First-principles data

DD-RSH-CAM predicts that N on O's site in Ba2CaPd3O6 in Fmmm (site 16m at 0 0.12 0.19) has a (0/1−) thermodynamic transition level above the valence band edge of 2.26 eV and a (0/1−) thermodynamic transition level below the conduction band edge of 1.83 eV.

r2SCAN with HSE06 band edges predicts that a substitutional F impurity at the S site (F_S) in hexagonal La3AgSiS7 in P6_3 (6c position, (x, y, z) = (0.12, 0.59, 0.77)) has a (1+/1−) thermodynamic transition level above the valence band edge of 2.39 eV and a (1+/1−) thermodynamic transition level below the conduction band edge of 0.41 eV.